hydroxylated hexagonal La2O3(0001) with a surface OH concentration of 10.0 × 10¹⁴ cm⁻², O atom (in C3H8AlO2; bonded to C and Al; accepting 2 H bonds from O) of the adsorbed product of the step O-AlMe(OiPr)* + H2O → O-Al(OH)(OiPr)* + CH4 (earlier: AlMe2(OiPr) monomer binds at O-H and loses Me as CH4), surface coverage 0.83 nm⁻² by r²SCAN on r²SCAN+rVV10 geometries (remark: one of several forms of this termination; the surface is metastable, as it has a lower form; the product may have lower forms) => ground-state partial charge on O from Bader analysis -1.38 e
wurtzite AlN with Zn on 16.7% of the cation sites and Si on 16.7% of the cation sites, (0001) film at -2% biaxial strain, one quasi-random Al32Zn8Si8N48 cell, lowest unconstrained path found for polarization reversal in 48 formula units by r²SCAN (remark: not checked against measurements) => ferroelectric switching energy barrier 92.9 meV per formula unit
sapphire (Al2O3), substitutional Pt impurity at the Al site (Pt(Al)), charge -1, spin 1, about C3 symmetry, nucleus: O with 3 Al at 1.79 to 1.92 Å and 1 Pt at 2.09 Å, 2.09 Å from the atom with the most spin, mean of 3 alike by PBEsol on HSE06 geometries => ¹⁷O A_iso -30.2 MHz, ¹⁷O anisotropic HFCC A_aniso (A∥ = A_iso + 2A_aniso) -8.94 MHz, ¹⁷O quadrupolar coupling constant CQ 2.38 MHz, Voronoi spin population of the atom 0.107 electrons
TaB2 [P6/mmm], O migration by the interstitial mechanism, in the slowest direction, along [001] by PBEsol + harmonic transition-state theory on rescaled r²SCAN geometries and vibrations (remark: not checked against measurements; the real crystal is probably full of vacancies, unlike this ideal one; a lower path may have been missed; most of the impurity would be trapped at vacancies, so a measured diffusivity would be lower) => log10 of the diffusion coefficient in m²/s at 100 °C -20.5, log10 of the diffusion coefficient in m²/s at 400 °C -14.1, log10 of the diffusion coefficient in m²/s at 800 °C -11.1, effective activation energy of diffusivity, −kB d(ln D)/d(1/T), at 400 °C 1.06 eV, base-10 logarithm of the Arrhenius prefactor for diffusion in m²/s at 400 °C -6.2
anatase TiO2 [I41/amd, No. 141], substitutional Mg impurity at the Ti site (Mg(Ti)), total magnetic moment 2 μB for q = +2 and 1 μB for q = +1 by r²SCAN (remark: the same atoms are lower as another defect; one charge would lose its carrier to a band; such values missed their lab check) => effective phonon energy ħΩ in charge state +2, along the +2/+1 configuration coordinate 32 meV, structural relaxation energy of the q = +1 state from the atomic positions of the q = +2 state 1.04 eV, Huang-Rhys parameter for charge state +1, from the relaxed geometry of charge state +2 20, effective phonon energy ħΩ in charge state +1, along the +2/+1 configuration coordinate 45 meV, luminescence band width at 0 K for capture of an electron by the defect with charge +2 0.61 eV
amorphous hydrogenated silicon with 10 at.% hydrogen content (simulated as H12Si108), reaction Si-Si + H2S → Si-SH + H-Si of one molecule with one Si-Si bond, for a typical Si–Si bond of 2.36 Å, with 4 Si neighbors on the attacked atom and 4 on the leaving atom, whose other bonds make angles of 88°, 102° and 111° with this bond by transition-state theory on r²SCAN+rVV10 (remark: not checked against measurements; a learned potential made the glass; other bonds change too; some cells of the glass have a lower form; may be several orders of magnitude too high; no tunnelling or back reaction) => log10 per-bond rate (s⁻¹, equilibrated with 1 bar of gas, 25 °C) -41.7
amorphous In-Ga oxide (In:Ga = 2:1), metal with a share of the trapped electrons at an O vacancy (charge 0) by LAK ΔSCF on r²SCAN geometries (remark: not checked against measurements; a learned potential made the glass; some sites may ionize in a larger cell; some sites aren't minima in HSE06; some sites include a lasting rearrangement of the glass) => average In 3d binding energy shift for 40 sites occupied by In, with respect to the In average in the defect-free film -0.34 eV, lowest In 3d chemical shift from the mean indium binding energy in the defect-free film (40 sites where the atom is indium) -0.88 eV, highest indium 3d binding-energy shift among the 40 sites occupied by indium, with that element's mean in the defect-free film taken as zero 0.11 eV, In 3d ΔBE spread (1σ over the 40 selected sites that are In) 0.26 eV, ΔEB(In 3d) relative to the In average in the defect-free film (mean of the 5 sites coordinated to 3 O) -0.26 eV, ΔEB(In 3d) relative to the In average in the defect-free film (mean of the 16 sites coordinated to 4 O) -0.38 eV
AlN, pair made of a substitutional C impurity at the N site and a substitutional Ca impurity at the Al site (C(N)–Ca(Al)), lowest-energy configuration for each charge state by HSE (remark: the pair may not be bound; not checked against measurements) => minimum eigenvalue of the elastic dipole tensor P(q = -2), electron chemical potential at the VBM (positive for a defect that expands the host) 2.4 eV, median eigenvalue of Pij for q = -2 and EF = Ev (positive = lattice expansion) 34.9 eV, maximum eigenvalue of the elastic dipole tensor Pij for q = -2 and EF = E_VBM (positive = expansive) 34.9 eV
monoclinic HfO2(-111) hydroxylated to 2.3 bridged and 2.3 terminal OH groups/nm², Si atom (in CH3Cl2Si; bonded to C and 2 Cl, and to O of the surface) of reacted SiMeCl3 (split into CH3Cl2Si (on Hf and O) and Cl (on Hf)), surface coverage 0.76 nm⁻² by r²SCAN on r²SCAN+rVV10 geometries (remark: other products may be lower) => ground-state partial charge on Si from Bader analysis 2.93 e, q_Bader(Si) with the core hole (hole charge included) 2.46 e, core-hole-induced increase in the adsorbate's Bader electron count (overestimates CT) 0.31
the reaction CH3CH2I* → CH3CHI* + H* on Ru(0001) precovered with 1.3 PhEt per nm², 1.59 nm² cell, PhEt: ethylbenzene by harmonic transition-state theory on optB88-vdW//rev-vdW-DF2 (remark: the same calculation in rev-vdW-DF2 missed its lab check on clean surfaces' barriers; any barrier to entering the layer is left out; further bonds break past the saddle) => log10(reaction probability per collision from the gas) at 300 °C, site blocking by the layer ignored -3.6
the reaction H2O2* → OOH* + H* on Mo(110) precovered with 10.7 O per nm², 1.12 nm² cell by harmonic transition-state theory on RPBE//rev-vdW-DF2 (remark: an adsorbed state may be short-lived; the layer has a lower arrangement that the search missed; only an estimate, as no saddle converged) => log₁₀ of the forward rate constant kf (s⁻¹) at 200 °C 3.0, log₁₀ of the forward rate constant kf (s⁻¹) at 300 °C 4.6, log₁₀ of the forward rate constant kf (s⁻¹) at 400 °C 5.8
dried amorphous SiO2 surface with strained, exposed Si and a free OH density of 1.4 nm⁻², C atom (in C5H7O2; bonded to O and 2 C; one of 2 alike) of reacted acetylacetone (enol) (split into C5H7O2 (on Si) and H (on O)), surface coverage 0.69 nm⁻² by r²SCAN ΔSCF on r²SCAN+rVV10 geometries (remark: not checked against measurements; one small patch, and a learned potential made the glass; the surface is metastable, as it has a lower form; other products may be lower; less sure, as electrons probably drifted into a level that the hole pulls down) => ΔEB(C 1s) relative to C bonded to O and 2 C in the free Hacac molecule, C–O 1.25 Å, C–C 1.43–1.50 Å 0.74 eV, final-state (screening) part of the C 1s shift (relative to C bonded to O and 2 C in gaseous Hacac, C-O 1.25 Å, C-C 1.43 to 1.50 Å) -0.96 eV
GaN, pair made of a substitutional Be impurity at the Ga site and a substitutional Mg impurity at the Ga site (Be(Ga)–Mg(Ga)), charge -1, spin 1/2, about C1 symmetry, nucleus: Ga with 4 N at 1.94 to 1.96 Å, 1.96 Å from the atom with the most spin by HSE (remark: the isotropic part lacks core polarization) => Fermi contact term for ⁶⁹Ga -102 MHz, ⁶⁹Ga anisotropic hyperfine parameter b (A∥ = a + 2b) -1.06 MHz
the aqueous equilibrium [Ni(NH2OH)(H2O)5]²⁺ ⇌ [Ni(NH2OH)(OH)(H2O)4]⁺ + H⁺, ligand, in any protonation state: hydroxylamine by ωB97M-V/SMD//B3LYP-D4 with no outer waters and a literature proton hydration energy (remark: this method missed its lab check; the method's mean absolute error on like measurements is 4.1 log units) => pK_a at 25 °C 5.3, ΔrG° at 25 °C 30.3 kJ mol⁻¹
Si (Fd-3m) with In on 0.781% of the Si sites (3.9×10²⁰ cm⁻³), periodic array of neutral dopants, at the undoped r2SCAN lattice by r²SCAN (remark: the same calculation in HSE06 missed its lab check) => Δm*_opt/m*_opt due to SOC (undoped host, rigid bands, same p) 3 %
the gas-phase ligand exchange SnH3Cl + BH3 → SnH4 + BH2Cl by transition-state theory with Eckart tunneling on ωB97M-V//ωB97X-D3(BJ) (remark: not checked against measurements; overstated, as the saddle lies below the reactants) => log10 of the per-collision reaction probability at 100 °C in the high-pressure limit -4.8, log10 of the per-collision reaction probability at 200 °C in the high-pressure limit -4.6, log10 of the per-collision reaction probability at 300 °C in the high-pressure limit -4.4, log10 of the per-collision reaction probability at 400 °C in the high-pressure limit -4.3
Ag interstitial in hydrogenated amorphous silicon carbonitride (a-SiCN:H, 39 at.% H), charge state +2, averaged over the lowest-energy site in each cell by r²SCAN (remark: this method missed its lab check; the glass is a bond-switching model; charge or spin leaves the guest in some cells) => distance between Ag and the closest atom 2.16 angstrom
I_S-doped wurtzite CdS (P63mc, 1.39% of S sites, 2.8×10²⁰ cm⁻³), regular array of uncharged dopant atoms, r2SCAN+rVV10-optimized cell of the undoped host, spin-orbit effects omitted by LAK on r²SCAN geometries (remark: the same calculation in HSE06 missed its lab check) => calculated bandgap shift of the undoped host with the same number of added electrons and a uniform compensating background 0.000 eV, blue shift of the absorption edge of the undoped host at the same electron concentration in jellium 0.715 eV, electron optical effective mass (undoped host, same electron concentration, jellium background) 0.317 m₀, unscreened ħω_p (undoped host, same electron count, jellium background) 1.10 eV
non-crystalline In-Zn oxide of metal composition In:Zn = 5:1, In atom (bonded to 5 O; to 6 O without the defect; 2.49 Å from the defect) at interstitial H (charge -1; as a hydroxyl; nearest metals Zn at 2.2 Å, In at 2.4 Å, In at 2.5 Å, In at 2.7 Å and In at 3.1 Å) by r²SCAN (remark: such values missed their lab check, which had only other elements; a learned potential made the glass; the structure isn't a minimum in HSE06; it may ionize in a larger cell; metals trap two of the electrons, and in HSE06 such forms are almost never as stable as charge +1; includes a lasting rearrangement of the glass) => ¹¹⁵In nuclear quadrupole coupling constant (C_Q) 141 MHz, quadrupolar asymmetry parameter ηQ 0.87
Fe_4 cluster on TiN(111) with NH at 100% of the next-layer N sites, most stable configuration found, no reaction with the surface by RPBE (remark: the same calculation in r2SCAN+rVV10 missed its lab check; rests on an intact structure that is metastable against reacting with the surface; a cluster reacted with the surface in this method; its magnetic state differs between methods; an idealized termination) => per-atom dissociation energy of the supported cluster into isolated adatoms 0.26 eV, E_form per atom (vs. bulk metal) 1.70 eV, cohesive energy per atom of the adsorbed cluster, including its bonding to the surface, vs. free atoms (positive = bound) 2.57 eV
slab model of the tetragonal ZrO2 (101) surface (P42/nmc, free-standing, 5 cation layers), 3.6 × 3.6 × 5.2 Å cell setting, surface peroxide formed by adding 4 O per face per 45 Å² cell by r²SCAN+rVV10 (remark: not checked against measurements; it may have no barrier to the lower form; only metastable) => E_surf (mean of both faces, relative to the crystal and free O2 at 0 K) 2.12 J/m², energy with respect to the bulk monoclinic (P21/c) phase and isolated O2 at 0 K 662.2 meV per cation, ΔE per O added as peroxide (from bare film + O2, ΔE < 0 favourable) 0.467 eV, ΔE above the lowest-energy configuration found for the same film 7 meV per cation, magnitude of the vacuum potential step across the slab 0.14 eV, change in ionization potential relative to the bare film (from the bulk VBM, averaged over both surfaces) 0.38 eV
V_O in a monoclinic-HfO2(010) stack between Mo(110) electrodes, in m-HfO2, 9.1 Å from the outermost atomic plane of the electrode at interface 2, coordinated by 4 Hf, 9.4×10¹³ cm⁻² by r²SCAN (remark: one site in one model; not checked against measurements) => E_f(EF,electrode) relative to molecular O2 6.76 eV, energy change on transferring O from this site to an interstitial site within the gate metal (negative if favorable) 5.99 eV, ΔE(O: this site → nearer interface), negative if favorable 1.84 eV
amorphous multicomponent oxide with In, Ga and Zn cations in a mole ratio of 2:3:1, 15 O atoms (those within 4 Å of the defect) at an O vacancy holding two H (charge 0; as two H on metals; the missing O was bonded to 1 In and 2 Ga; nearest metals Ga at 2.0 Å, In at 2.1 Å, Ga at 2.5 Å, In at 3.0 Å and Ga at 3.4 Å) by r²SCAN (remark: not checked against measurements; a learned potential made the glass) => average initial-state O 1s core-level binding energy shift relative to the same atoms in the defect-free structure -0.01 eV
Rh [Fm-3m], cleavage through a sheet of Y on Rh sites in the (111) plane, 4.0 Y per nm² or 1 per 4 primitive cells of the plane, neutral cell, cut between atomic planes 2.19 Å apart by PBEsol on rescaled r²SCAN geometries (remark: the same calculation in r2SCAN missed its lab check; may be of another magnetic state) => E_seg per Y atom (bulk → relaxed cleavage surface, negative values weaken cohesion) -1.48 eV, relative change in relaxed cleavage energy compared with the pristine crystal -19.6 %